Compound	Space group	Case	Method	Remark	Result
Ba3Bi2Se6	R-3m	in the Sr3Bi2Se6 lattice	r²SCAN+rVV10	without LO-TO splitting	highest optical phonon frequency at Γ 198 cm⁻¹
NaLuBi2O6	R3	-	r²SCAN	without LO-TO splitting	highest optical phonon frequency at Γ 551 cm⁻¹
MnAgZnIn	P4mm	-	PBEsol	doubtful: it relaxed to a cell whose proportions differ from the given one's by over 8%	bulk modulus B_0 87 GPa
Ga2AlN2Sb	Cm	-	r²SCAN	-	wavenumber of the lowest-lying optical phonon at the Brillouin zone centre (negative if imaginary) 71.95 cm⁻¹
ordered ZnS0.25Te0.75	Amm2	-	evGW0@r²SCAN	-	calculated E_gap 1.69 eV
Nb3Co2Ga3	P-62m	-	PET-OMat-S (machine-learned potential)	-	bulk modulus B_0 155 GPa
ordered Hf0.2Zr0.8	Immm	(010) biaxial strain, ε = -2%	WC	-	electronic density of states near the Fermi level (within about 0.2 eV) 0.957 states/eV per atom
ZnPdNiIn	F-43m	-	HSEsol	-	electronic density of states near the Fermi level (within about 0.2 eV) 0.331 states/eV per atom; ⟨v_F⟩ 10.41 10⁵ m/s
Ag2ZnSiO4	Pc	+0.5% uniaxial strain along [001]	PET-MAD-S 1.6 (machine-learned potential)	-	wavenumber of the lowest-lying optical phonon at the Brillouin zone centre (negative if imaginary) 41.91 cm⁻¹
NaMg2InSe4	I-42m	-	PBEsol	-	ε_∞ (isotropic average) 5.118; orientationally averaged refractive index in the long-wavelength limit 2.262
Be3CdSeTe3	R3m	-	PBEsol	-	conduction-band effective mass 0.36 m₀
Pb5HgTe6	C2/m	-	PBEsol	-	Hill-averaged shear modulus G_H 15.67 GPa; aggregate Young's modulus Y (VRH) 42.12 GPa; Voigt-Reuss-Hill Poisson ratio ν_VRH 0.344; longitudinal acoustic velocity (polycrystalline average) 2.778 km s⁻¹; polycrystalline transverse sound velocity 1.354 km s⁻¹; elastic Debye temperature θ_D 142.0 K